Crystal; Space group; Case; Theory; Result
Ti3CN2; P-3m1; +1.5% biaxial strain in the (0001) plane; DFT (PBE); out-of-plane strain ε⊥ for the (0001) orientation -0.845 %
AuInSTe; R3m; -; DFT (PBE); "density 6.601 g/cm3; mean NN distance 2.574 angstrom; unit-cell edge length a 4.333 angstrom; c-axis length 21.89 angstrom; average distance from the In site to its first coordination shell 2.465 angstrom"
SnTiTe₄; P3m1; -; rev-vdW-DF2; average DOS within approximately ±0.2 eV of the Fermi level 0.595 states/eV per atom
calcite-type ScBO₃; -; biaxial ε∥ = +1.2%, (0001) plane; DFT (PBE); out-of-plane strain ε⊥ for the (0001) orientation -1.216 %